[PBE] tetragonal BaNiAuGa2 (space group P4/nmm): lattice constant a = 4.491 Å, lattice constant c = 10.72 Å
[PBEsol] orthorhombic NiWMo2 (space group Cmm2): longest distance from Ni to its first shell of neighbours = 3.219 Å
[rigid-ion Morse (force field)] cuprite (Cu2O), +0.8% biaxial strain in the (001) plane: lowest optical phonon at the zone centre (negative if imaginary) = -42.12 cm⁻¹
[PBEsol] trigonal In5AlN6 (space group P3m1): volume = 14.6 Å³/atom
[PBE] Zr6Co16Ga6Al (space group Fm-3m): magnetic moment = 0.19 μB/atom
[PET-OMat-S (machine-learned potential)] hexagonal W3Mn3Pt2 (space group P-6m2), -1.5% biaxial strain in the (11-20) plane: volume = 13.8 Å³/atom
[GW (G0W0 from PBEsol)] 2H-CuAlO2: calculated band gap = 3.08 eV
[PBE] cubic CoNiSi (space group F-43m), on the lattice of PtNiSi: magnetic moment = 0.63 μB/atom
[LDA] CdSn2ZnO4 (space group P4mm): calculated band gap = 1.05 eV
[PBE] hexagonal HfC (space group P63mc), -1% biaxial strain in the (0001) plane: lattice constant a = 3.627 Å, lattice constant c = 11.02 Å, density = 10.07 g/cm³, mean distance to the nearest neighbour = 2.159 Å, shortest distance from C to its first shell of neighbours = 2.143 Å, longest distance from C to its first shell of neighbours = 2.200 Å [experiment: unstrained HfC (fcc, Fm-3m): density 12.3 g/cm³]
[PET-OMat-S (machine-learned potential)] SrFeNO2 (space group P4/mmm): bulk modulus = 103 GPa
[PBEsol] Hf5SnN6 (space group C2/m): lattice constant a = 5.629 Å, lattice constant b = 9.672 Å, lattice constant c = 5.633 Å, density = 12.57 g/cm³, mean distance to the nearest neighbour = 2.230 Å, β of the conventional cell = 109.3 °
[PBEsol] monoclinic MoCrGe2S2 (space group P2/m), -3% biaxial strain in the (001) plane: longest distance from S to its first shell of neighbours = 2.344 Å, strain normal to the (001) plane = 2.880 %
[PET-MAD-S 1.6 (machine-learned potential)] tetragonal LiCu4PSb2 (space group P4/mmm) (remark: without LO-TO splitting): highest zone-center phonon = 435 cm-1
[GFN1-xTB (tight binding)] hexagonal MoSSe (space group P-6m2), +4.5% shear strain between [1-100] and [0001] (remark: doubtful: it relaxed to a cell whose proportions differ from the given one's by over 8%): energy relative to the unstrained cell = 0.682 meV/atom, shear stress = 0.224 GPa
[MACE-MPA-0 (machine-learned potential)] cubic LuScAl2O6 (space group Fm-3m): formation energy = -3.15 eV/atom
[PBE+U] orthorhombic MgCoO2 (space group Pmn21), +1% biaxial strain in the (010) plane: largest spin moment on one atom = 2.665 μB
[PBEsol] monoclinic Ge3Sn (space group P21/m), +1.6% biaxial strain in the (001) plane: density of states within about 0.2 eV of the Fermi level = 0.143 states/eV per atom, energy relative to the unstrained cell = 4.382 meV/atom, mean in-plane stress, positive in tension = 1.770 GPa
[r2SCAN] trigonal TiSn3S3Se5 (space group P3m1), +1% biaxial strain in the (0001) plane, other dimensions held (remark: doubtful): electron effective mass = 0.43 m_e
[PBE+D3(BJ)] rhombohedral AgPb4Se4S4 (space group R3m): density of states within about 0.4 eV of the Fermi level = 0.481 states/eV per atom
[r2SCAN] GeSi2C2Sn (space group Imm2), -0.75% biaxial strain in the (010) plane: density of states within about 0.2 eV of the Fermi level = 0.231 states/eV per atom, energy relative to the unstrained cell = 1.568 meV/atom, mean in-plane stress, positive in tension = -2.256 GPa
[PBEsol] orthorhombic CuGaCd (space group Pmmm), -2.25% biaxial strain in the (001) plane, other dimensions held: mean distance to the nearest neighbour = 2.509 Å, shortest distance from Cu to its first shell of neighbours = 2.428 Å, longest distance from Cu to its first shell of neighbours = 2.711 Å
[LDA] hexagonal HfN (space group P63mc): density of states within about 0.2 eV of the Fermi level = 0.633 states/eV per atom, mean Fermi velocity = 4.289 10⁵ m/s, energy relative to the rocksalt structure = 569.9 meV/atom
[PBEsol] orthorhombic SrCoOTe (space group Cmcm) (remark: doubtful): spin polarisation near the Fermi level = -49.37 %
[rev-vdW-DF2] hexagonal Ta3MoTe8 (space group P-6m2): density = 8.665 g/cm³, mean distance to the nearest neighbour = 2.786 Å, lattice constant a = 3.638 Å, lattice constant c = 27.75 Å, mean distance from the Ta site to its 6 nearest neighbours = 2.798 Å
[PBEsol] tetragonal Cs2HgBiCl6 (space group P4/mmm): density of states within about 0.2 eV of the Fermi level = 0.192 states/eV per atom
[PBEsol] orthorhombic CoCu (space group Cmmm): density of states within about 0.2 eV of the Fermi level = 1.016 states/eV per atom, mean Fermi velocity = 3.164 10⁵ m/s, spin polarisation near the Fermi level = -67.01 %, largest spin moment on one atom = 1.604 μB
[PBE] kappa-Al2O3, +1.2% biaxial strain in the (010) plane (remark: doubtful): hole mass (harmonic mean over directions) = 2.882 m_e
[PBE] TiMoN2 (space group P63/mmc): density of states within about 0.2 eV of the Fermi level = 0.607 states/eV per atom
[rigid-ion Morse (force field)] MgZn4O5 (space group I-4m2): bulk modulus = 145 GPa
[AM05+U] Ni3Pb2S2 (space group R-3m), -1% biaxial strain in the (0001) plane: energy relative to the unstrained cell = 1.529 meV/atom, mean in-plane stress, positive in tension = -1.207 GPa
[PET-OMat-S (machine-learned potential)] Mo2Co (space group Fm-3m): formation energy = 0.64 eV/atom